Simulation summary

- Zr2Al2O7 (amorphous), reaction Al-O + H2O → Al-OH + H-O of one molecule with one Al-O bond, one scissile bond (1.81 Å, chosen for a low TS), attacked Al center bound to 5 O, leaving-group O to 1 Al and 2 Zr at 101° and 125° to the scissile bond: r2SCAN+rVV10 (remark: this method missed its lab check on reaction energies; a learned potential made the glass; other bonds change too; the search is unsure in glasses with a metal; the attacked bond doesn't fully break) ΔrG at 25 °C and gas partial pressures of 1 bar each 0.43 eV, ΔrG at 400 °C and gas partial pressures of 1 bar each 1.09 eV, ΔrG at 900 °C and gas partial pressures of 1 bar each 1.94 eV
- borophosphosilicate glass with a 3:2:14 molar ratio of boron to phosphorus to silicon (model composition Si28B6P4O75), reaction Si-O + H2 → Si-H + H-O of one molecule with one Si-O bond, a single typical 1.62 Å bond between the attacked Si (bound to 4 O) and the leaving O (bound to 2 Si, bond angle 143°): r2SCAN+rVV10 (remark: this method missed its lab check on reaction energies; the glass is a bond-switching model) ΔrG at 25 °C and gas partial pressures of 1 bar each 1.86 eV, ΔrG at 400 °C and gas partial pressures of 1 bar each 2.33 eV, ΔrG at 900 °C and gas partial pressures of 1 bar each 2.95 eV
- hydrogen-containing amorphous carbon (36 at.% H, cell formula C96H54), reaction C=C + HF → C(F)-CH of one molecule with one C=C bond, at one 1.37 Å bond picked for a low product, with the attacked C bonded to 1 H and 2 C, and the double bond's other C to 3 C at angles of 108° and 127° to the bond: r2SCAN+rVV10 (remark: this method missed its lab check on reaction energies; the glass is a bond-switching model) ΔrG at 25 °C and gas partial pressures of 1 bar each -0.75 eV, ΔrG at 400 °C and gas partial pressures of 1 bar each -0.13 eV, ΔrG at 900 °C and gas partial pressures of 1 bar each 0.68 eV
- Nb2O5 (amorphous), reaction Nb-O + H2O → Nb-OH + H-O of one molecule with one Nb-O bond, a single typical 2.05 Å bond between the attacked Nb (bound to 7 O) and the leaving O (bound to 2 Nb, bond angle 110°): r2SCAN+rVV10 (remark: this method missed its lab check on reaction energies; a learned potential made the glass; other bonds change too; the search is unsure in glasses with a metal; the attacked bond doesn't fully break) ΔrG at 25 °C and gas partial pressures of 1 bar each 0.16 eV, ΔrG at 400 °C and gas partial pressures of 1 bar each 0.80 eV, ΔrG at 900 °C and gas partial pressures of 1 bar each 1.61 eV
- methyl-terminated OSG (SiCOH) with Me/Si ≈ 0.33 (Si30C10O55H30 cell), reaction Si-CH3 + HCl → Si-Cl + CH4 of one molecule with one Si-CH3 bond, site selected as typical, Si–C distance 1.84 Å, first shell of 3 O and 1 C for the attacked Si, 3 H and 1 Si for the leaving C, Si–C–neighbor angles 107°, 113°, 114°: r2SCAN+rVV10 (remark: this method missed its lab check on reaction energies; the glass is a bond-switching model) reaction free energy (25 °C, 1 bar of each gas, by-product in the gas phase) -0.93 eV, reaction free energy (400 °C, 1 bar of each gas, by-product in the gas phase) -0.90 eV, reaction free energy (900 °C, 1 bar of each gas, by-product in the gas phase) -0.84 eV
- amorphous Si-O-C network in which 9% of the atoms are C and none are H (model stoichiometry Si42C10O64), reaction Si-C + NH3 → Si-NH2 + H-C of one molecule with one Si-C bond, at one 1.96 Å bond picked for a low product, with the attacked Si bonded to 3 O and 1 C, and the leaving C to 4 Si at angles of 105°, 106° and 127° to the bond: r2SCAN+rVV10 (remark: this method missed its lab check on reaction energies; the glass is a bond-switching model) ΔrG at 25 °C and gas partial pressures of 1 bar each -1.45 eV, ΔrG at 400 °C and gas partial pressures of 1 bar each -0.82 eV, ΔrG at 900 °C and gas partial pressures of 1 bar each -0.02 eV
- porous organosilica glass (SiCOH) with Me/Si = 2/3 (simulation cell: Si27C18O45H54), reaction Si-CH3 + H2O → Si-OH + CH4 of one molecule with one Si-CH3 bond, site selected as typical, Si–C distance 1.84 Å, first shell of 3 O and 1 C for the attacked Si, 3 H and 1 Si for the leaving C, Si–C–neighbor angles 111°, 111°, 112°: r2SCAN+rVV10 (remark: this method missed its lab check on reaction energies; the glass is a bond-switching model) reaction free energy (25 °C, 1 bar of each gas, by-product in the gas phase) -1.15 eV, reaction free energy (400 °C, 1 bar of each gas, by-product in the gas phase) -1.08 eV, reaction free energy (900 °C, 1 bar of each gas, by-product in the gas phase) -0.99 eV
- amorphous La2Si2O7, reaction La-O + H2O → La-OH + H-O of one molecule with one La-O bond, at one 2.75 Å bond picked for a low transition state, with the attacked La bonded to 8 O, and the leaving O to 1 Si and 2 La at angles of 92° and 98° to the bond: r2SCAN+rVV10 (remark: this method missed its lab check on reaction energies; a learned potential made the glass; other bonds change too; the search is unsure in glasses with a metal; the attacked bond doesn't fully break; the product is barely a minimum) ΔrG at 25 °C and gas partial pressures of 1 bar each -0.29 eV, ΔrG at 400 °C and gas partial pressures of 1 bar each 0.34 eV, ΔrG at 900 °C and gas partial pressures of 1 bar each 1.14 eV
- amorphous SiN:H containing 20 at.% hydrogen (modeled as Si44N62H26), reaction Si-H + HBr → Si-Br + H2 of one molecule with one Si-H bond, single site chosen for low TS energy, bond length: 1.48 Å, attacked Si coordination: H 1.48 Å, N 1.74 Å, N 1.75 Å, N 1.78 Å, leaving H coordination: 1 Si: r2SCAN+rVV10 (remark: this method missed its lab check on reaction energies; the glass is a bond-switching model) reaction free energy (25 °C, 1 bar of each gas, by-product in the gas phase) -0.81 eV, reaction free energy (400 °C, 1 bar of each gas, by-product in the gas phase) -0.72 eV, reaction free energy (900 °C, 1 bar of each gas, by-product in the gas phase) -0.63 eV
- Al2O3 (amorphous), reaction Al-O + H2S → Al-SH + H-O of one molecule with one Al-O bond, single site chosen for a low-energy TS and product: bond length 1.88 Å, Al under attack bound to 5 O, departing O bound to 3 Al with angles of 94° and 131° to that bond: r2SCAN+rVV10 (remark: this method missed its lab check on reaction energies; a learned potential made the glass; other bonds change too; the search is unsure in glasses with a metal; the attacked bond doesn't fully break) ΔrG at 25 °C and gas partial pressures of 1 bar each 0.75 eV, ΔrG at 400 °C and gas partial pressures of 1 bar each 1.41 eV, ΔrG at 900 °C and gas partial pressures of 1 bar each 2.25 eV
- hydrogenated amorphous silicon carbide (a-SiC:H, 42 at.% H, Si40C44H60 cell), reaction Si-C + HF → Si-F + H-C of one molecule with one Si-C bond, at one 1.9 Å bond chosen for a low-lying TS, where the attacked Si has 4 C neighbors and the leaving C has 4 Si, at 84°, 104° and 136° to the bond: r2SCAN+rVV10 (remark: this method missed its lab check on reaction energies; the glass is a bond-switching model) ΔrG at 25 °C and gas partial pressures of 1 bar each -0.61 eV, ΔrG at 400 °C and gas partial pressures of 1 bar each -0.01 eV, ΔrG at 900 °C and gas partial pressures of 1 bar each 0.77 eV
- organosilicate glass (SiCOH) with one methyl group to each Si (modelled as Si22C22O33H66), reaction Si-O + HF → Si-F + H-O of one molecule with one Si-O bond, at one 1.63 Å bond picked as typical, with the attacked Si bonded to 3 O and 1 C, and the leaving O to 2 Si at an angle of 148° to the bond: r2SCAN+rVV10 (remark: this method missed its lab check on reaction energies; the glass is a bond-switching model) ΔrG at 25 °C and gas partial pressures of 1 bar each 0.15 eV, ΔrG at 400 °C and gas partial pressures of 1 bar each 0.70 eV, ΔrG at 900 °C and gas partial pressures of 1 bar each 1.41 eV
- phosphorus-doped oxide (PSG) with 1 P per 8 Si (Si32P4O74 cell), reaction P-O + H2 → P-H + H-O of one molecule with one P-O bond, at a single typical bond 1.57 Å long, where the attacked phosphorus has 4 P–O bonds and the leaving oxygen has 1 O–P and 1 O–Si bonds 153° apart: r2SCAN+rVV10 (remark: this method missed its lab check on reaction energies; the glass is a bond-switching model) ΔrG at 25 °C and gas partial pressures of 1 bar each 0.99 eV, ΔrG at 400 °C and gas partial pressures of 1 bar each 1.48 eV, ΔrG at 900 °C and gas partial pressures of 1 bar each 2.15 eV
- amorphous hydrogenated silicon carbonitride (a-SiCN:H) containing 21 at.% hydrogen (Si46N32C26H28 model), reaction Si-C + NH3 → Si-NH2 + H-C of one molecule with one Si-C bond, at a representative 1.91 Å Si–C bond, with the attacked Si coordinated by 2 N and 2 C, and the leaving C by 4 Si at 98°, 118° and 137° to that bond: r2SCAN+rVV10 (remark: this method missed its lab check on reaction energies; the glass is a bond-switching model; other bonds change too; this glass's gap and easiest reactions may be those of defects) ΔrG at 25 °C and gas partial pressures of 1 bar each 1.46 eV, ΔrG at 400 °C and gas partial pressures of 1 bar each 2.15 eV, ΔrG at 900 °C and gas partial pressures of 1 bar each 3.03 eV
- amorphous hydrogenated silicon carbonitride (a-SiCN:H) containing 39 at.% hydrogen (Si36N22C28H54 model), reaction Si-C + H2S → Si-SH + H-C of one molecule with one Si-C bond, at one 1.89 Å bond picked for a low transition state and for a low product, with the attacked Si bonded to 1 H, 1 N and 2 C, and the leaving C to 1 H and 3 Si at angles of 90°, 110° and 146° to the bond: r2SCAN+rVV10 (remark: this method missed its lab check on reaction energies; the glass is a bond-switching model) ΔrG at 25 °C and gas partial pressures of 1 bar each -1.10 eV, ΔrG at 400 °C and gas partial pressures of 1 bar each -0.50 eV, ΔrG at 900 °C and gas partial pressures of 1 bar each 0.26 eV
- Si2N2O (amorphous), reaction Si-O + HBr → Si-Br + H-O of one molecule with one Si-O bond, at one Si–O–Si bridge of 120° chosen for a low-energy transition state and product, scissile bond 1.63 Å, 3 O and 1 N around the attacked Si, 2 Si around the leaving O: r2SCAN+rVV10 (remark: this method missed its lab check on reaction energies; a learned potential made the glass; the attacked bond doesn't fully break) ΔrG at 25 °C and gas partial pressures of 1 bar each 0.46 eV, ΔrG at 400 °C and gas partial pressures of 1 bar each 1.07 eV, ΔrG at 900 °C and gas partial pressures of 1 bar each 1.86 eV